Calculated properties

We ran rev-vdW-DF2//r2SCAN+rVV10 on the reaction O-AlEt2* + N2O → O-AlEt(OEt)* + N2 (oxidant's insertion; following O-H* + AlEt3 → O-AlEt2* + C2H6; the grafted Al is bonded to one O and one OH of the surface) on α-cristobalite SiO2(101) with 4.9 single silanols per nm² (1.63 nm² cell) (remark: not checked against measurements) and found that its pre-reaction adsorption energy (negative = energetically favorable) is -0.23 eV, its net energy change from isolated reactants to isolated products is -3.69 eV, its reaction energy from separated reactants to separated products at the most favorable site found is -3.79 eV, its energy of reaction with all products still adsorbed, relative to the isolated reactants is -3.82 eV and its ΔE_des (gaseous product) is 0.13 eV.